First-principles data

The (001) surface of nickel platinum silicide (Ni7PtSi8) (space group #2) (top layer Ni3PtSi4, then Ni4Si4) was studied in DFT-r2SCAN, where its surface energy equals 1.89 J/m².

Within r2SCAN+rVV10, the (100) surface of magnesium mercury zinc selenide (Mg2HgZn2Se5) (space group #119) (top layer Mg2HgZn2Se5, then Mg2HgZn2Se5) is found to have a surface energy of 0.53 J/m².

Within r2SCAN+rVV10, the (001) surface of barium aluminum sulfide (Ba2AlS4) (space group #2) (top layer Ba, then S) is found to have a surface energy of 0.66 J/m².

Within DFT-r2SCAN, the (111) surface of barium nickel rhenium oxide (Ba2NiReO6) (space group #225) (top layer half a layer of Ni, then BaO3) is found to have a surface energy of 0.73 J/m².

Within DFT-r2SCAN, the (011) surface of magnesium titanium nitride (MgTi4N5) (space group #71) (top layer half a layer of Mg, then N) is found to have a surface energy of 1.89 J/m².

Within DFT-r2SCAN, Fe2AlB2 MAB phase(010) surface (top layer half a layer of Al, then Fe) is found to have a surface energy of 2.42 J/m².

Within r2SCAN+U, the (10-10) surface of Ba3NiSb2O9 (space group P63/mmc) (ending in half a plane of Ba2Ni2 over O) is found to have a surface energy of 0.94 J/m².

Within DFT-r2SCAN, the (100) surface of YAlO3 (yttrium orthoaluminate) (space group #62) (top layer 2 O, then Y) is found to have a surface energy of 1.69 J/m².

Within DFT-r2SCAN, the (001) surface of ScSi (scandium monosilicide) (space group #62) (top layer Sc, then Si) is found to have a surface energy of 1.53 J/m².

CaB3O3(OH)5·H2O(010) surface (space group #2) (top layer H (out of O2H), then H, 2 O (out of O2H) and H) was studied in r2SCAN+rVV10, where its surface energy equals 0.33 J/m².

Within DFT-r2SCAN, the (10-10) surface of LaPtSn (space group P-62m) (ending in La over Pt) is found to have a surface energy of 1.09 J/m².

The (101) surface of Cs2MgCl4 (space group Pnma) (ending in 2 Cl over Cs and Cl) was studied in r2SCAN+rVV10, where its surface energy equals 0.24 J/m².

The (010) surface of iron silicide (Fe10Si) (space group #12) (top layer Fe10Si, then Fe10Si) was studied in DFT-r2SCAN, where its surface energy equals 2.45 J/m².

The (010) surface of ZnSe2O5 (zinc diselenite) (space group #60) (top layer ZnO3, then 2 Se) was studied in DFT-r2SCAN, where its surface energy equals 0.47 J/m².

The (100) surface of barium manganese uranium oxide (Ba2MnUO6) (space group #225) (top layer half a layer of Ba2O2, then MnUO4) was studied in r2SCAN+U, where its surface energy equals 0.97 J/m².

The (101) surface of tantalum vanadium oxide (TaVO5) (space group #85) (top layer O, then half a layer of O and O) was studied in DFT-r2SCAN, where its surface energy equals 0.80 J/m².